Computed values

Task: estimate the r2SCAN result for monoclinic Sc2C2N4O [C2/c].
Answer: mean distance from the Sc site to its 8 nearest neighbours 2.360 Å